Calculated properties

When OH⁻-induced Si–O bond scission in Si(CH3)(OH)2–OSiH3 (low-k OSG cluster model) in aqueous solution (associative path, 1 extra explicit water, 1 M etchant) is calculated with ωB97M-V/C-PCM//B3LYP-D4 (remark: this method missed its lab check; with so few waters the barrier may be far off), the ΔG‡(25 °C, largest rise from reactants or any earlier minimum) is 46.8 kJ mol⁻¹ and the base-10 logarithm of the per-bond Eyring rate in s⁻¹ at 25 °C and an etchant concentration of 1 mol L⁻¹ is 4.6.
When an O atom (bonded to 2 In and 1 Ga; 3.93 Å from the defect) at an O vacancy holding two H (charge +2; as one H on metal and a hydroxyl; the missing O was bonded to 3 Ga; nearest metals Ga at 1.9 Å, Ga at 2.0 Å, Ga at 2.4 Å, In at 3.3 Å and Ga at 3.3 Å) in indium gallium oxide (amorphous, 1 In per 1 Ga) is calculated with LAK on r2SCAN geometries (remark: such values missed their lab check; a learned potential made the glass), the ¹⁷O quadrupolar coupling constant C_Q is 5.45 MHz.
When an O atom (bonded to 2 Ga and 1 Zn; 2.77 Å from the defect) at an O vacancy (charge 0; the missing O was bonded to 2 Ga and 1 Zn; nearest metals Ga at 1.5 Å, Ga at 1.7 Å, Zn at 2.0 Å, Zn at 3.5 Å and Ga at 3.6 Å) in amorphous In-Ga-Zn oxide (In:Ga:Zn = 1:1:2) is calculated with r²SCAN (remark: not checked against measurements; a learned potential made the glass; with the core hole its sign may differ), the ΔE_B(O 1s, initial state) with respect to the pristine-film O average is 0.33 eV and the initial-state chemical shift of the O 1s XPS binding energy from the same atom's defect-free value is -0.08 eV.
We ran r2SCAN on HSE06 geometries on a complex of a calcium substitutional on hafnium and a tantalum substitutional on hafnium in monoclinic HfO2 [P2_1/c] (charge 0, spin 1/2, about C1 symmetry, nucleus: Hf with 7 O at 2.04 to 2.26 Å, 3.98 Å from the atom with the most spin) (remark: this charge is never the stable one) and found that its Voronoi spin population of the atom is 0.006 electrons.
When O-deficient antipolar orthorhombic (Pbca) ZrO2 with 3.12% of the O sites vacant, uncompensated (pseudomorphic to the polar phase's (001) plane biaxially strained by -2%, adopting its own minimum-energy orientation, Zr32O62 cell) is calculated with GGA-PBEsol (remark: not checked against measurements), the energy relative to the polar o-phase (Pca2_1) film is -38.7 meV per formula unit.
We ran HSE on a complex of a beryllium substitutional on silicon and a vanadium substitutional on silicon in 4H-SiC (4H polytype, charge 0, spin 1/2, on the hexagonal site of Si and the quasi-cubic site of Si, about C1 symmetry, nucleus: C with 4 Si at 1.89 to 1.90 Å, 2.97 Å from the atom with the most spin) and found that its ¹³C isotropic hyperfine parameter a_iso is 12.1 MHz, its b(¹³C) (where A∥ = a + 2b) is 7.21 MHz, its Voronoi spin population of the atom is 0.063 electrons, its net s-electron spin within the atom's projector augmented-wave sphere is 0.003 electrons and its p-projected spin magnetization within the atom's PAW sphere is 0.039 electrons.
When a Hf atom (in C6H18HfN3; bonded to 3 N, and to 3 O of the surface) of the adsorbed product of the step O-H* + Hf(NMe2)4 → O-Hf(NMe2)3* + HNMe2 on surface-hydroxylated m-ZrO2(001) (7.5 OH_br/nm²) (surface concentration Γ = 0.93 nm⁻²) is calculated with r2SCAN on r2SCAN+rVV10 geometries (remark: the product may have lower forms), the ground-state partial charge on Hf from Bader analysis is 2.50 e, the Hf Bader charge (core-hole state, incl. hole charge) is 2.56 e and the increase in the adsorbate's Bader electron population with the core hole (an overestimate of the charge transfer) is 0.31.
When a surface O atom (bonded to 3 Cu, and to Si of the adsorbate; 0.1 Å above the adsorbate-free surface's top heavy atom) beside reacted Si(nPr)Cl3 (split into C3H7Cl2Si (on Cu and O) and Cl (on Cu)) on clean Cu2O(111) slab (surface concentration Γ = 0.81 nm⁻²) is calculated with r2SCAN+rVV10 (remark: another termination may be more stable; the surface is metastable, as it has a lower form; includes a rearrangement of the slab; other products may be lower), the distance from O to its nearest bonded Cu neighbour is 1.94 angstrom, the longest O–Cu bond length is 2.01 angstrom and the O–Si bond length to the adsorbate is 1.62 angstrom.
When the band of the symmetric Ru-N stretch of N bonded to two C and two Ru (mixed with the Ru-C stretch of CH2 bonded to N and Ru; one mode per cell) at the reacting site after the step NMe2* → MeN=CH2* + H* (earlier: NMe2 is adsorbed alone) on pristine Ru(0001) (lateral cell size 1.0 nm²) is calculated with rev-vdW-DF2 (remark: the product may have lower forms), the average bond length for the stretching mode is 2.105 angstrom.
We ran PBEsol (partly with r2SCAN force constants) + T-matrix and Boltzmann transport on a gallium substitutional on beryllium in wurtzite BeO [P6_3mc] (defect charge -1, conc. 1E20 cm-3, w/o free-carrier scattering, directional avg.) (remark: the same calculation in r2SCAN missed its lab check on dopants that give free carriers; the defect's scattering is probably a little low) and found that its 200 K lattice thermal conductivity is 136 W/(m·K), its 400 K lattice thermal conductivity is 102 W/(m·K) and its 600 K lattice thermal conductivity is 79.5 W/(m·K).
When copper in an interstitial position in B1 MgO (1 × 10²⁰ cm⁻³ defects in the +2 charge state, 1 unpaired electron each, excluding scattering by free carriers) is calculated with HSE06 (partly with r2SCAN force constants) + T-matrix and Boltzmann transport (remark: the same calculation in r2SCAN missed its lab check on dopants that give free carriers; the defect's scattering is probably a little low; leaves out scattering by the defect's spin or reorientation; may not be converged in the phonon mesh; rough, as an atom is too loosely held to be harmonic), the 200 K lattice thermal conductivity is 34.1 W/(m·K), the 400 K lattice thermal conductivity is 23.5 W/(m·K) and the 600 K lattice thermal conductivity is 17.0 W/(m·K).
We ran r2SCAN+rVV10 on the reaction N2H4(g) → NH2* + NH2* (dissociative adsorption; NH2 goes to the Ga atom and NH2 to the N atom) at two bonded surface atoms (bare Ga and bare N) on clean GaN (10-10) (1.32 nm² slab cell) (remark: this method missed its lab check on barriers; its electronic state is in doubt) and found that its transition-state energy relative to the adsorbed state is 3.01 eV, its ΔE_TS with reactants at infinite separation as reference is 0.83 eV and its reverse barrier is 2.86 eV.
We ran r²SCAN on tungsten diffusing by the vacancy mechanism in cubic Al2Pt [Fm-3m] (substituting for Al, as a complex with a vacant Al site) (remark: not checked against measurements; activation energies built on it missed their lab check) and found that its E_m (3D) is 1.69 eV and its maximum saddle-point energy of the dopant-moving jumps, with the lowest dopant–vacancy pair as zero is 1.69 eV.
We ran DD-r2SCAN on a complex of a magnesium substitutional on indium and an indium monovacancy in c-In2O3 (at In sites with 6 O neighbors (average 2.18 Å) and 6 O neighbors (average 2.19 Å), spin moment 0 μB in the -2 charge state and 1 μB in the -3 charge state, with the -2 charge state in a metastable structure) (remark: one charge is never the lowest (negative U); a lower electronic state was found; the pair isn't bound at some charges; one vibration describes it poorly; from an extrapolated curve; such values missed their lab check) and found that its Huang–Rhys factor S for relaxation in charge state -3 from the geometry of charge state -2 is 120.
When TiCpCl3 adsorbed on Al-terminated Al3Ti(110) precovered with 8.6 Cl per nm² (simulation cell of 1.4 nm² in the surface plane) is calculated with r2SCAN+rVV10//rev-vdW-DF2 (remark: the same calculation in rev-vdW-DF2 missed its lab check on clean surfaces; the surface itself rearranges; an adsorbed state may be short-lived; may include a further rebuilding of the surface; the layer is metastable), the E_ads (negative if bound) is -0.55 eV.
When the reaction Al(EtCp)(CH3)* → Al(EtCp)* + CH3* on Al-terminated NiAl(100) is calculated with harmonic transition-state theory on r2SCAN+rVV10//rev-vdW-DF2 (remark: the same calculation in rev-vdW-DF2 missed its lab check on barriers; an adsorbate's ring lies on the surface, and has nearly left its metal), the log10 k_fwd (s⁻¹) at 200 °C is 7.4, the log10 k_fwd (s⁻¹) at 300 °C is 8.3, the log10 k_fwd (s⁻¹) at 400 °C is 8.9 and the log10 of the reverse rate constant in s⁻¹ at 300 °C, per site at unit coverages is 4.6.
We ran HSE06 ΔSCF on r2SCAN geometries on the nearest metal to an H on metal at an O vacancy holding two H (charge 0) in non-crystalline In–Ga–Zn oxide with [In]:[Ga]:[Zn] = 3:1:1 (remark: not checked against measurements; a learned potential made the glass; some sites aren't minima in HSE06) and found that its In 3d ⟨ΔE_b⟩ over 6 In sites (zero at the mean In binding energy of the film without defects) is 0.10 eV, its In 3d BE shift vs. the defect-free film's In mean (lowest of 6 In sites) is -0.54 eV, its In 3d chemical shift with respect to the average In 3d binding energy in the defect-free film, highest of 6 sites where that atom is indium is 0.51 eV and its In 3d XPS BE shift variability between sites where the probed atom is In (1 SD, n = 6) is 0.40 eV.
We ran r2SCAN + T-matrix and Boltzmann transport on a vanadium substitutional on zinc in rhombohedral GaInZnO4 [R3m] (modeled as ordered, q = +3 defects at 1E20/cm³, 300 K, single-mode relaxation-time approximation, no phonon scattering by electrons or holes) (remark: this method missed its lab check on dopants that give free carriers; the defect's scattering is probably a little low; the real, disordered material conducts heat much less well) and found that its phonon mean free path (MFP) at which cumulative κ reaches 50% of the total is 250 nm.
We ran r2SCAN+rVV10 on the band of the bend of OH bonded to Si (mixed with the C-C stretch of CH3 bonded to C; rock of CH3 bonded to C; 2 modes per cell) at the reacting site after the step O-SiMe3* + AlMe2(OiPr) → O-AlMe(OiPr)* + SiMe4 (earlier: SiMe3(NMe2) binds at O-H and loses NMe2 as HNMe2) on α-cristobalite SiO2(101) with 4.9 single silanols per nm² (1.6 nm² cell) (remark: such values missed their lab check in r2SCAN+rVV10; the product may have lower forms) and found that its harmonic wavenumber of the lowest mode in the band is 1148 1/cm and its harmonic frequency ω of the band's highest-frequency mode is 1156 1/cm.
When substitutional manganese in cubic diamond (C) (total magnetic moment 2 μB for q = +1 and 1 μB for q = 0) is calculated with DD-r2SCAN (remark: such values missed their lab check), the vertical emission energy for recombination of a conduction band electron with the defect in charge state +1 is 3.90 eV, the optical ionization energy (vertical) for electron detrapping from charge 0 is 4.02 eV, the vertical photoluminescence energy for hole capture at charge 0 is 1.57 eV and the vertical valence-band-to-defect transition energy, initial charge +1 is 1.69 eV.
When the cleavage of the Si–O bond by aqueous H2F3⁻ in the Si(OSiH3)(OH)F-OSiH3 cluster model of SiO2 (with 3 extra explicit water molecules and 1 M etchant, via an associative route) is calculated with r2SCAN-D4/SMD//B3LYP-D4 (remark: this method missed its lab check; the change with temperature is unreliable), the base-10 logarithm of the per-bond Eyring rate in s⁻¹ at 80 °C and an etchant concentration of 1 mol L⁻¹ is 6.6.
When heavily doped SiGe (F-43m) with 1.56% substitution of Ge by Cd ([Cd] = 3.7×10²⁰ cm⁻³) (ordered alloy, neutral dopants in a periodic supercell, undoped r2SCAN lattice parameters, -43m site symmetry) is calculated with r²SCAN (remark: not checked against measurements), the mean Cd nearest-neighbour bond length is 2.495 angstrom, the off-centre displacement of cadmium is 0.00 angstrom and the average nearest-neighbor distance of the replaced atom in the undoped crystal is 2.402 angstrom.
We ran ωB97M-V/SMD//B3LYP-D4 on the aqueous-phase Si-Si bond-breaking reaction of HF2⁻ with SiH2-SiH2 in cyclic SiH2(SiH2)5 (a model compound for amorphous Si) (with 3 extra explicit water molecules and 1 M etchant, via an associative route other than the lowest route identified) (remark: this method missed its lab check) and found that its ΔG‡(25 °C, largest rise from reactants or any earlier minimum) is 109.4 kJ mol⁻¹.
When the reaction Ni(CH2CHCH2)2* → Ni(CH2CHCH2)(CH2CHCH)* + H* on Ni/Si-terminated NiSi(111) precovered with 5.2 I per nm² (1.16 nm² cell) is calculated with harmonic transition-state theory on optB88-vdW//rev-vdW-DF2 (remark: the same calculation in rev-vdW-DF2 missed its lab check on clean surfaces' barriers; the layer rearranges into a higher form than its reference, and a lower one may exist; may be too fast, as any rise to the separated fragments isn't counted), the log10 k_fwd (s⁻¹) at 200 °C is 4.0, the log10 k_fwd (s⁻¹) at 300 °C is 5.7, the log10 k_fwd (s⁻¹) at 400 °C is 6.9 and the log10(s_r) at 300 °C, with s_r the reactive sticking coefficient without blocking by the layer is -7.5.